formula  symmetry  system  theory  electron affinity [eV]
lanthanum magnesium niobium nitride LaMg<sub>2</sub>NbN<sub>4</sub>  Pmn2<sub>1</sub>  (1 1 0) face, outermost layer La, subsurface N, from the bulk band edges  r2SCAN  0.46
CdZnSi2As4  I-4  (001) surface, ending in half a plane of CdSi over 2 As, from the bulk band edges  HSE06  3.10
SnBrCl  Pnma  (101) surface, ending in 2 Br over Sn, from the bulk band edges  r²SCAN+rVV10  3.67
Zn<sub>5</sub>TeSe<sub>4</sub>  R3m  (01-120) face, outermost layer Zn<sub>5</sub>TeSe<sub>4</sub>, subsurface Zn<sub>5</sub>TeSe<sub>4</sub>, from the bulk band edges  HSE06  3.95
Na2(NH3)2B12H12  P-3m1  (0001) surface, ending in 3 H over N and 3 H, from the bulk band edges  r²SCAN+rVV10  -0.03
cubic FeSe<sub>2</sub>  -  (1 1 0) face, outermost layer a half-occupied layer of Se, subsurface FeSe and Se, from the bulk band edges  HSE06  4.46
calcium gallium oxide Ca<sub>5</sub>Ga<sub>6</sub>O<sub>14</sub>  Cmc2<sub>1</sub>  (0 1 0) face, outermost layer 2 O (out of CaO<sub>2</sub>), subsurface O, a half-occupied layer of Ga, Ca (out of CaO<sub>2</sub>) and 2 O, from the bulk band edges  HSE06  2.40
Sr<sub>6</sub>GeO<sub>8</sub>  Fm-3m  (1 0 0) face, outermost layer O, subsurface Sr<sub>4</sub>O<sub>2</sub>, from the bulk band edges  HSE06  1.17